Simulation summary

At the r2SCAN on r2SCAN+rVV10 geometries level, one CH4 molecule in a-SiO2 (normal density, bond-switching model) (remark: not checked against measurements; the glass is a bond-switching model) shows a median Ea for permeation (highest transition state on the easiest route through the glass vs. the free gas, n = 5 cells) of 1.61 eV and an overall diffusion barrier along the optimal minimum-energy path (MEP) through the glass, referenced to the lowest-energy site (5-cell median) of 1.65 eV.